We ran HSE06 on Mn6NiBi2 [P-62m] (remark: not the ground state; doubtful: it relaxed to a cell whose proportions differ from the given one's by over 8%) and found that its enthalpy of formation is -0.02 eV atom⁻¹.
We ran r2SCAN on MgCu2SiS4 [I-42m] and found that its enthalpy of formation is -0.86 eV atom⁻¹.
We ran MACE-MPA-0 (machine-learned potential) on Hf$_5$Zn$_3$ [P4/mmm] and found that its enthalpy of formation is -0.18 eV atom⁻¹.
When AuIn [P2$_1$/m] is calculated with RPA@r2SCAN (remark: doubtful: it includes the strain energy of another functional's geometry), the enthalpy of formation is -0.24 eV atom⁻¹. As measured, AuIn (phase not stated) has a formation enthalpy of -10.8 kcal/mol (298.15 K).
We ran MACE-MPA-0 (machine-learned potential) on Ca$_3$Hg [Cmcm] and found that its enthalpy of formation is -0.32 eV atom⁻¹. In experiments on Ca3Hg (Pnma), the formation enthalpy is -118 kJ/mol (298 K, Knudsen effusion mass spectrometry).
When C$_7$H$_5$Sb [Pc] is calculated with rev-vdW-DF2 (remark: doubtful: it includes the strain energy of another functional's geometry), the enthalpy of formation is 0.36 eV atom⁻¹.
When TiSe$_5$ [Cmcm] is calculated with optB88-vdW (remark: doubtful: it includes the strain energy of another functional's geometry), the enthalpy of formation is -0.59 eV atom⁻¹.
We ran PET-OMat-S (machine-learned potential) on Ni$_2$AuZn [I4/mmm] and found that its enthalpy of formation is -0.11 eV atom⁻¹.
When Li$_7$NbO$_6$ [R3] is calculated with PBEsol, the enthalpy of formation is -2.20 eV atom⁻¹.
When AgGe$_2$As$_3$ [Imm2] is calculated with mBEEF (remark: doubtful: it includes the strain energy of another functional's geometry), the enthalpy of formation is -0.01 eV atom⁻¹.
We ran SCAN on Al$_5$B$_2$P$_2$As$_5$ [R3m] (remark: doubtful: it includes the strain energy of another functional's geometry) and found that its enthalpy of formation is -0.31 eV atom⁻¹.
When Hf$_2$ZrFe$_4$Ge$_4$ [Immm] is calculated with MACE-MPA-0 (machine-learned potential), the enthalpy of formation is -0.49 eV atom⁻¹.
We ran optB88-vdW on MoTaS$_2$Se$_2$ [P$\bar{6}$m2] (remark: doubtful: it includes the strain energy of another functional's geometry) and found that its enthalpy of formation is -0.97 eV atom⁻¹.
We ran MS-B86bl on C$_7$H$_6$N$_2$O$_8$ [C2] (remark: doubtful: it includes the strain energy of another functional's geometry) and found that its enthalpy of formation is -0.35 eV atom⁻¹.
When C5FeSe5 [C2/c] is calculated with MS-PBEl (remark: doubtful: it includes the strain energy of another functional's geometry), the enthalpy of formation is 1.00 eV atom⁻¹.
When K$_2$ZrTaC$_6$ [Fm$\bar{3}$m] is calculated with rSCAN (remark: doubtful: it includes the strain energy of another functional's geometry), the enthalpy of formation is 1.51 eV atom⁻¹.
When Hf2Cr2AlC3 [P63/mmc] is calculated with MACE-MPA-0 (machine-learned potential), the enthalpy of formation is -0.49 eV atom⁻¹.
We ran SCAN+rVV10 on Ga$_4$TeSe$_3$ [R3m] (remark: doubtful: it includes the strain energy of another functional's geometry) and found that its enthalpy of formation is -0.52 eV atom⁻¹.
When TeAs2 [P-3m1] is calculated with SCAN+rVV10, the enthalpy of formation is 0.04 eV atom⁻¹.
When BaLaNiBiO$_6$ [Cm] is calculated with GAM (remark: doubtful: it includes the strain energy of another functional's geometry), the enthalpy of formation is -1.55 eV atom⁻¹.
We ran rev-vdW-DF2 on TiSn3S6Te2 [P3m1] and found that its enthalpy of formation is -0.58 eV atom⁻¹.
We ran r2SCAN+rVV10 on SnH$_3$BrClF [Pnma] and found that its enthalpy of formation is -0.40 eV atom⁻¹.
We ran SevenNet-0 (machine-learned potential) on Co$_5$Ni [Cmmm] and found that its enthalpy of formation is 0.01 eV atom⁻¹.
We ran PET-OMat-S (machine-learned potential) on Ta$_6$PdGa [Pm$\bar{3}$] and found that its enthalpy of formation is -0.14 eV atom⁻¹.
When Sc$_2$Rh$_4$ZnPb [R$\bar{3}$m] is calculated with r2SCAN, the enthalpy of formation is -0.78 eV atom⁻¹.
When Mg$_2$Ti$_4$CN [P$\bar{3}$m1] is calculated with LDA (remark: doubtful: it includes the strain energy of another functional's geometry), the enthalpy of formation is -0.89 eV atom⁻¹.
We ran rVV10 on C$_{13}$H$_{17}$I$_2$N$_5$O$_2$Pt [P$\bar{1}$] and found that its enthalpy of formation is -0.21 eV atom⁻¹.
We ran r2SCAN on anti-Ruddlesden–Popper Ca4As2O [I4/mmm] and found that its enthalpy of formation is -1.96 eV atom⁻¹.
When Ga5NAs3Sb [R3m] is calculated with HSE06 (remark: doubtful: it includes the strain energy of another functional's geometry), the enthalpy of formation is -0.18 eV atom⁻¹.
We ran HSE06 on Ca$_2$YS$_3$ [P$\bar{3}$m1] and found that its enthalpy of formation is -2.27 eV atom⁻¹.
When In$_3$Ga$_2$P$_2$As$_3$ [R3m] is calculated with PET-OMat-S (machine-learned potential), the enthalpy of formation is -0.24 eV atom⁻¹.
We ran AM05 on InRuNi$_2$C [P4/mmm] and found that its enthalpy of formation is -0.03 eV atom⁻¹.